Computed values

Within r2SCAN+rVV10, the Fe interstitial (Fe_i) in rhombohedral MoS2 is found to have a distance from the Fe atom to its nearest neighbour, S (charge +2) of 2.32 Å, a distance from the Fe atom to its nearest neighbour, S (charge +1) of 2.29 Å, a distance from the Fe atom to its nearest neighbour, S (charge 0) of 2.09 Å and a distance from the Fe atom to its nearest neighbour, S (charge -1) of 2.09 Å.